low-density amorphous structure of InGaZnO4 at 5.53 grams per cubic centimetre, O atom (neighbours Ga at 1.81 Å (which has 4 O), Zn at 1.97 Å (4 O), In at 2.15 Å (5 O); 2.81 Å from the defect) at an O vacancy (charge +1; the missing O was bonded to 2 In and 1 Ga; nearest metals Ga at 1.3 Å, In at 1.9 Å, In at 2.7 Å, Ga at 3.3 Å and Zn at 3.6 Å) by LAK on r2SCAN geometries (remark: not checked against measurements; a learned potential made the glass; this form is never the stable one in HSE06) → isotropic ¹⁷O hyperfine coupling -28.1 MHz, principal ¹⁷O hyperfine value (smallest in size) -18.3 MHz, principal ¹⁷O hyperfine value (middle in size) -18.7 MHz, principal ¹⁷O hyperfine value (largest in size) -47.3 MHz